First-principles data

isolated neutral Al–Xe atom pair, lowest electronic state found, relative to the separate atoms | scalar-relativistic ωB97M-V (remark: not checked against measurements) | interaction energy ΔE_int at 1.2 Å: 68.16 eV | interaction energy ΔE_int at 1.3 Å: 49.37 eV | interaction energy ΔE_int at 1.4 Å: 35.67 eV | interaction energy ΔE_int at 1.5 Å: 25.65 eV | interaction energy ΔE_int at 1.6 Å: 18.38 eV | interaction energy ΔE_int at 1.8 Å: 9.439 eV
isolated neutral C–I atom pair, lowest electronic state found, relative to the separate atoms | scalar-relativistic Hartree-Fock (remark: not checked against measurements) | interaction energy ΔE_int at 0.5 Å: 701.1 eV | interaction energy ΔE_int at 0.6 Å: 405.6 eV | interaction energy ΔE_int at 0.7 Å: 246.7 eV | interaction energy ΔE_int at 0.8 Å: 157.5 eV | interaction energy ΔE_int at 0.9 Å: 103.7 eV | interaction energy ΔE_int at 1 Å: 68.64 eV